First-principles data

According to HISS, a (0 1 0)-oriented monoclinic AgCuSnTe3 surface (P2_1/m, no. 11) (film thickness 6.4 Å) (remark: doubtful: this k-mesh is coarse for a metal) has an ionisation energy of 5.35 eV.

At the r2SCAN meta-GGA level, a (0 1 0)-oriented monoclinic In2B2PAs3 surface (Cm, no. 8) (film thickness 3.7 Å) shows an ionisation energy of 5.46 eV.